a Ga vacancy near the interface of Al2O3 on GaN(0001), 0.8 Å into the GaN from interface 1, the Ga face, (0001), of GaN against Al2O3 by TASK (remark: one site in one model; a metastable level in HSE06; a broken-symmetry spin state; the same calculation in HSE06 missed its lab check) -> 0/-1 CTL relative to the GaN VBM 0.55 eV
Ga vacancy near the interface of coherently strained Al0.5Ga0.5N on GaN(0001), 1.6 Å deep on the Al0.5Ga0.5N side of interface 1 with Ga-polar (0001) GaN, 4 N neighbours by HISS (remark: one site in one model; a metastable level in HSE06; the defect moves or rebonds away from this site; a broken-symmetry spin state; the same calculation in HSE06 missed its lab check) -> +2/+1 CTL relative to the GaN VBM 0.35 eV
Ge on Ga's site with added H near the interface of Si3N4 on the polar faces of GaN, depth 3.2 Å in the GaN, Ga-polar (0001) face against Si3N4, interface 1 by hybrid DFT (HSE06) (remark: one site in one model; the passivant doesn't stay bonded at the defect; this method missed its lab check) -> +2/0 CTL relative to the GaN VBM 2.54 eV
N vacancy near the interface of a SiO2 layer on the polar faces of GaN, 5.9 Å deep in GaN from interface 2, the N-polar (000-1) face of GaN in contact with SiO2, 4-fold Ga coordinated by HISS (remark: one site in one model; the same calculation in HSE06 missed its lab check) -> +1/0 CTL relative to the GaN VBM 3.47 eV, 0/-1 CTL relative to the GaN VBM 3.51 eV
an O vacancy near the interface of HfO2 on GaN(0001), 0.8 Å into the amorphous HfO2 from interface 1, the Ga face, (0001), of GaN against HfO2 by HISS (remark: one site in one model; a metastable level in HSE06; includes a wider rearrangement of the stack; a lower structure may be missing; the same calculation in HSE06 missed its lab check) -> +2/+1 CTL relative to the GaN VBM 2.42 eV
V_O carrying 2 extra H atoms near the Al2SiO5/GaN(0001) heterointerface, Ga-face (0001) GaN/a-Al2SiO5 interface 1, 0.8 Å into the Al2SiO5 by DFT (r2SCAN) (remark: one site in one model; a metastable level in HSE06; the passivant doesn't stay bonded at the defect; its depth differs with its charge; the same calculation in HSE06 missed its lab check) -> +4/+3 CTL relative to the GaN VBM 1.52 eV